Simulation summary

Crystal & Symmetry & Case & Functional & Remark & Result \\
\hline
amorphous HfO2 with 6.7 OH per nm² & - & band of the bend of OH bonded to two Hf (mixed with the antisymmetric Hf-O stretch of O bonded to two Hf; the 4th highest in wavenumber of 6 such; 5 modes per cell) at the reacting site before the step O-H* + O-HfCl3* → (O)2HfCl2* + HCl (earlier: HfCl4 binds at O-H and loses Cl as HCl), 1.2 nm² cell & PBEsol & such values missed their lab check in r2SCAN+rVV10; one small patch, and a learned potential made the glass & ω$_{harm}$ (intensity-weighted mean) 787 1/cm \\
Cu & Fm-3m & ordered alloy with Sb on 1 of 16 Cu sites, neutral Cu15Sb cell of symmetry Im-3m & r²SCAN & - & mean lattice parameter ⟨a⟩ (host-cell basis) 3.647 Å \\
wurtzite AlN & No. 186 & complex formed by S on the N site and Ca on the Al site, charge +1, spin 1/2, about Cs symmetry, nucleus: Al with 4 N at 1.86 to 1.90 Å, 1.9 Å from the atom with the most spin, mean of 2 alike & DD-PBE0 on HSE06 geometries & - & ∫(ρ↑ − ρ↓) dV over the atom's Voronoi cell -0.005 electrons \\
amorphous In-Zn oxide (In:Zn = 1:1) & - & O atom (bonded to 4 In at 2.13 to 2.32 Å), defect-free, quenched sample 7 & LAK on r2SCAN geometries & such values missed their lab check; a learned potential made the glass & ¹⁷O quadrupolar coupling constant C_Q -2.97 MHz \\